| Crystal | Symmetry | System | Method | Remark | Result |
|---|---|---|---|---|---|
| hexagonal NbWS₄ | P-6m2 | nitrogen atom occupying a sulfur lattice site (N_{S}) (next to 3 W), 1 out of 16 | DFT (PBE) | - | DOS within ~0.4 eV of E_F 0.402 states/eV per atom |
| tetragonal CaN₂ | I4/mmm | carbon atom occupying a nitrogen lattice site (C_{N}), 1 out of 16 | DFT (LDA) | - | DOS within ~0.4 eV of E_F 0.446 states/eV per atom |
| L12 AuAg₃ | - | zinc atom occupying a gold lattice site (Zn_{Au}), 1 out of 8 | DFT (PBEsol) | - | DOS within ~0.4 eV of E_F 0.271 states/eV per atom |
| rhombohedral Cd₃GeS₄ | R3m | - | DFT (r2SCAN) | - | DOS within ~0.4 eV of E_F 0.071 states/eV per atom |
| Fe₂AsI | - | two-dimensional structure | DFT (PBEsol) | - | DOS within ~0.4 eV of E_F 0.695 states/eV per atom; spin polarization near E_F -13.13 %; highest spin moment of any atom 2.541 μ_B |
| cubic BaSrZrRuO₆ | F-43m | - | DFT (PBE) | - | DOS within ~0.4 eV of E_F 0.284 states/eV per atom; spin polarization near E_F -61.98 %; highest spin moment of any atom 1.368 μ_B |
| trigonal HfTiSe₂Te₂ | P3m1 | antimony atom occupying a tellurium lattice site (Sb_{Te}) (next to 3 Ti), 1 out of 8 | r²SCAN+rVV10 | - | DOS within ~0.4 eV of E_F 0.312 states/eV per atom |
| Ni2Zn3Si | Fd-3m | neutral Ni vacancy, 24-atom cell | DFT (PBEsol) | doubtful | DOS within ~0.4 eV of E_F 0.320 states/eV per atom |
| monoclinic Hf₃ZrCN₃ | Cm | - | DFT (PBEsol) | - | DOS within ~0.4 eV of E_F 0.267 states/eV per atom |
| rhombohedral ZnSiP₂ | R3m | germanium atom occupying a phosphorus lattice site (Ge_{P}) (next to 1 Si and 3 Zn), 1 out of 14 | DFT (PBEsol) | - | DOS within ~0.4 eV of E_F 0.256 states/eV per atom |
| CuSe2 | Pnnm | neutral Se interstitial, 24-atom cell | DFT (r2SCAN) | - | DOS within ~0.4 eV of E_F 0.437 states/eV per atom |
| tetragonal Hf₄CN₂ | I4/mmm | neutral carbon-site vacancy (V_{C}), calculated in a cell of 35 atoms | DFT (LDA) | - | DOS within ~0.4 eV of E_F 0.462 states/eV per atom |